Computed values

| Formula | System | Method | Remark | Result |
|---|---|---|---|---|
| amorphous SiO2 with 4.1 × 10¹⁴ OH groups/cm² | reaction O-H* + O-Al(OiPr)2* → (O)2Al(OiPr)* + iPrOH (later ligand exchange; following O-H* + Al(OiPr)3 → O-Al(OiPr)2* + iPrOH; the grafted Al is bonded to one O and one OH of the surface), 1.45 nm² surface cell | rev-vdW-DF2//r²SCAN+rVV10 | r2SCAN+rVV10 missed its lab check on barriers; one patch of a glass that a learned potential made | activation barrier 0.06 eV; reverse barrier (from the adsorbed products) 0.22 eV; overall barrier (largest rise from any state to a later one, desorption included) 1.83 eV |
| F-terminated Si(110) (one F per surface Si atom) | etch step (*Si)(*SiF)2SiF + F2(g) → (*Si)(*SiF)SiF2 + *SiF2 (F2 breaking the Si-Si chain bond), 1.25 nm² supercell | HSE06-D3(BJ)//r²SCAN+rVV10 | r2SCAN+rVV10 missed its lab check on barriers; a lower path may exist; for an etchant aimed at that atom, though a free one may go elsewhere | activation barrier (from the adsorbed state) 0.34 eV; transition-state energy (relative to the separated reactants) 0.30 eV; overall barrier (largest rise from any state to a later one) 0.34 eV |
| otherwise clean Ge(001)-2×1 | reaction NH2* → NH* + H* (decomposition of an adsorbed fragment; the group's H moves to a surface Ge atom that is two bonds from its site, and its N atom bonds to a surface Ge atom that is bonded to its site) at neighbouring atoms of two dimers in one row (Ge-NH2 and Ge-H), 2.56 nm² cell | r²SCAN+rVV10 | this method missed its lab check on barriers; a spin crossing wasn't calculated; a state with two lone dangling bonds may have a lower, spin-polarized form; may be too high, as neighbouring dimers tilt alike at a saddle | activation barrier 1.95 eV |
| otherwise H-covered Si(001)-2×1 | reaction I* + H* → HI(g) (recombinative desorption) at neighbouring atoms of two dimers in one row (Si-I and Ge-H), 2.36 nm² cell | RPBE//r²SCAN+rVV10 | r2SCAN+rVV10 missed its lab check on barriers; no saddle was found | activation barrier 2.43 eV |
| (10-10) surface of β-Si3N4 terminated by NH2 (4.5 nm⁻²) and NH (4.5 nm⁻²) | etch step (*N)2SiF2 + HF(g) + HF(g) → (*N)SiF3 + *NH + HF(g) (HF breaking the Si-N back bond, with a second HF as the proton's relay; once the site has reacted with 1 HF), 1.32 nm² supercell | RPBE//r²SCAN+rVV10 | r2SCAN+rVV10 missed its lab check on barriers; a higher saddle may lie on the way; a proton is already shared or passed in the adsorbed state | activation barrier (from the adsorbed state) 2.05 eV |
| hydroxylated α-Al2O3(1-102), with 4.1 terminal OH and 4.1 bridging OH per nm² | etch step *Al + *OH + HF(g) + HF(g) → *Al-F + HF(g) + H2O(g) (HF turning OH into H2O, with a second HF as the proton's relay), 1.22 nm² cell | HSE06-D3(BJ)//r²SCAN+rVV10 | not checked against measurements; a higher saddle may lie on the way; a lower path may exist; the saddle covers only a later part of the step | activation barrier (from the start of the path) 0.64 eV; transition-state energy (relative to the separated reactants) -1.88 eV; overall barrier (largest rise from any state to a later one, desorption included) 2.73 eV |